DFT results

formula, system, functional, remark, result
"InGaZnO4 (amorphous, quench rate = 3 K/ps)", "O atom (neighbours Ga at 1.83 Å (which has 4 O), In at 2.20 Å (5 O), In at 2.26 Å (6 O), In at 2.42 Å (6 O); 3.34 Å from the defect) at an O vacancy (charge +1; the missing O was bonded to 2 In and 1 Ga; nearest metals In at 2.0 Å, Ga at 2.0 Å, In at 2.1 Å, Ga at 3.3 Å and Zn at 3.5 Å)", r²SCAN, a learned potential made the glass; it may ionize in a larger cell; this form is never the stable one in HSE06, net s spin on the atom (in its PAW sphere) 0.005 electrons; net p spin on the atom (in its PAW sphere) 0.044 electrons
amorphous In-Ga oxide (In:Ga = 1:2), "Ga atom (neighbours O at 1.81, 1.85 and 1.89 Å; nearest metal Ga at 2.86 Å; 1.91 Å from the defect) with the most spin in its sphere at an O vacancy (charge +1; the missing O was bonded to 2 In and 1 Ga; nearest metals Ga at 1.9 Å, In at 2.1 Å, In at 2.7 Å, Ga at 3.5 Å and Ga at 3.5 Å)", r²SCAN, a learned potential made the glass; this form is never the stable one in HSE06, net s spin on the atom (in its PAW sphere) 0.067 electrons; net p spin on the atom (in its PAW sphere) 0.094 electrons; net d spin on the atom (in its PAW sphere) 0.004 electrons